Computed values

Q: What does r²SCAN+rVV10 give for amorphous In51Sn29Zn12Ge8 oxide (remark: a learned potential made the glass)?
A: The harmonic heat capacity (500 K) is 0.445 J/(g K) and the harmonic heat capacity (600 K) is 0.459 J/(g K).

Task: estimate the r²SCAN+rVV10 result for non-crystalline Sn–Al–In–O (20.8 at.% Sn, 8.2 at.% Al, 6.8 at.% In and 64.2 at.% O) (remark: a learned potential made the glass).
Answer: harmonic heat capacity (100 K) 0.160 J/(g K), harmonic heat capacity (150 K) 0.246 J/(g K), harmonic heat capacity (200 K) 0.315 J/(g K), harmonic heat capacity (250 K) 0.368 J/(g K), harmonic heat capacity (300 K) 0.408 J/(g K) and harmonic heat capacity (400 K) 0.459 J/(g K)